Ir2In3 (P-3m1) was studied in DFT-PBEsol, where its N(E) within ~0.4 eV of EF equals 0.542 states/eV per atom, its isotropic shear modulus μ (Hill approximation) equals 53.86 GPa, its Hill-averaged Young's modulus equals 144.4 GPa, its elastic tensor component C11 equals 218.3 GPa, its elastic tensor component C12 equals 122.0 GPa and its elastic tensor component C13 equals 100.2 GPa.
Within DFT-HSE06, Hf2Zr2MnFe3 (P4mm) (2/2 superlattice) is found to have a N(E) within ~0.4 eV of EF of 0.573 states/eV per atom, a spin polarisation in the vicinity of the Fermi level of -23.32 % and a maximum local spin moment of 2.844 μB.
MgNb2C (R-3m) was studied in DFT-HSE06, where its N(E) within ~0.4 eV of EF equals 0.449 states/eV per atom.
Within r²SCAN+D3(BJ), PtTeS (P3m1) is found to have a N(E) within ~0.4 eV of EF of 0.271 states/eV per atom.
AgAu (P4/nmm) (4/4 superlattice) was studied in DFT-r2SCAN, where its N(E) within ~0.4 eV of EF equals 0.262 states/eV per atom.
Within DFT-PBEsol, ZrTaNbN (P21/m) (2/2 superlattice) is found to have a N(E) within ~0.4 eV of EF of 0.700 states/eV per atom.
Within DFT-PBEsol, Fe3Ir (P63/mmc) is found to have a N(E) within ~0.4 eV of EF of 1.285 states/eV per atom.
Within DFT-r2SCAN, LuVCo4 (F-43m) is found to have a N(E) within ~0.4 eV of EF of 1.031 states/eV per atom, a spin polarisation in the vicinity of the Fermi level of -31.45 % and a maximum local spin moment of 1.741 μB.
CrNi4 (I4/m) was studied in MS0 (remark: doubtful: a missing or small moment may come from starting with too little spin, or none), where its N(E) within ~0.4 eV of EF equals 1.242 states/eV per atom.
Within DFT-r2SCAN, Z-phase NbCrN is found to have a N(E) within ~0.4 eV of EF of 0.363 states/eV per atom.
Within mBEEF, La2PdPtGe4 (Amm2) (1 + 1 superlattice) is found to have a N(E) within ~0.4 eV of EF of 0.383 states/eV per atom.
Within DFT-HSE06, HfZrTeSe (Pm) (2/2 superlattice) is found to have a N(E) within ~0.4 eV of EF of 0.276 states/eV per atom.